r²SCAN, quasi-harmonic to first order run on OV (Pmmn, no. 59) finished: r²SCAN orientation-averaged coefficient of linear thermal expansion at room temperature = 8.1 10⁻⁶/K, r2SCAN average linear TEC in the range 300–1000 K = 9.8 10⁻⁶/K, mode-averaged Grüneisen parameter at room temperature calculated with the r²SCAN functional = 1.31, constant-volume thermal pressure coefficient at room temperature from the r2SCAN functional = 4.38 MPa/K
r²SCAN, quasi-harmonic to first order run on CaAgSb (Pnma) finished: r²SCAN orientation-averaged coefficient of linear thermal expansion at room temperature = 19.4 10⁻⁶/K, mode-averaged Grüneisen parameter at room temperature calculated with the r²SCAN functional = 1.99, constant-volume thermal pressure coefficient at room temperature from the r2SCAN functional = 3.19 MPa/K
r²SCAN, quasi-harmonic to first order run on FHSr (P-62m, no. 189) finished: r²SCAN orientation-averaged coefficient of linear thermal expansion at room temperature = 18.5 10⁻⁶/K, mode-averaged Grüneisen parameter at room temperature calculated with the r²SCAN functional = 1.54
r²SCAN, quasi-harmonic to first order run on Tm6Zn23 (Fm-3m, no. 225) finished: r²SCAN orientation-averaged coefficient of linear thermal expansion at room temperature = 16.8 10⁻⁶/K, r2SCAN average linear TEC in the range 300–1000 K = 17.3 10⁻⁶/K, mode-averaged Grüneisen parameter at room temperature calculated with the r²SCAN functional = 1.82, constant-volume thermal pressure coefficient at room temperature from the r2SCAN functional = 4.41 MPa/K